Computed values

wolframite-type TaScO4 (P2/c), Cu_i by the study of a defect (r2SCAN, against HSE06's band edges, with one trapped carrier's self-interaction removed) => defect formation energy E_f (EF at midgap, most favorable chemical potentials) 2.16 eV, copper interstitial defect formation energy relative to the pure element, with the Fermi level at midgap 2.16 eV
CuGeAsS (R3m), H_i by the study of a defect (r2SCAN, against HSE06's band edges) => defect formation energy E_f (EF at midgap, most favorable chemical potentials) 1.53 eV
Pb3LiSiSe4Cl3 (P63), As_Se by the study of a defect (r2SCAN, against HSE06's band edges, with one trapped carrier's self-interaction removed) => defect formation energy E_f (EF at midgap, most favorable chemical potentials) 0.69 eV, acceptor-related emission peak energy 1.66 eV
InZn2LiTe4 (P2221), Sb_Te by the study of a defect (r2SCAN+rVV10, against HSE06's band edges, with one trapped carrier's self-interaction removed) => defect formation energy E_f (EF at midgap, most favorable chemical potentials) 0.97 eV
BeCuAgSiTe4 (Pc), H_i by the study of a defect (r2SCAN, against HSE06's band edges) => defect formation energy E_f (EF at midgap, most favorable chemical potentials) 1.45 eV
Be3(PO4)2 (C2/c), interstitial Au by the study of a defect (r2SCAN, against HSE06's band edges) => defect formation energy E_f (EF at midgap, most favorable chemical potentials) 5.75 eV, gold interstitial defect formation energy relative to the pure element, with the Fermi level at midgap 5.75 eV
B5C6N5 (Cm), H_i by the study of a defect (r2SCAN+rVV10, against HSE06's band edges) => defect formation energy E_f (EF at midgap, most favorable chemical potentials) 1.94 eV
Be2Zn2SeS3 (P21), Li_Be by the study of a defect (r2SCAN+rVV10, against HSE06's band edges, with one trapped carrier's self-interaction removed) => defect formation energy E_f (EF at midgap, most favorable chemical potentials) -0.48 eV
GaTeCl (Pnma), S_Cl by the study of a defect (r2SCAN+rVV10, against HSE06's band edges) => defect formation energy E_f (EF at midgap, most favorable chemical potentials) 1.37 eV
GaBeAgTe3 (Cc), H_i by the study of a defect (r2SCAN+rVV10, against HSE06's band edges) => defect formation energy E_f (EF at midgap, most favorable chemical potentials) 1.34 eV
CuAlTe2 (Pmc21), interstitial H by the study of a defect (r2SCAN, against HSE06's band edges) => defect formation energy E_f (EF at midgap, most favorable chemical potentials) 1.41 eV
CuBS2 (I-42d), interstitial H by the study of a defect (r2SCAN+rVV10, against HSE06's band edges) => defect formation energy E_f (EF at midgap, most favorable chemical potentials) 2.13 eV, formation energy of H_i⁺ at the VBM 1.23 eV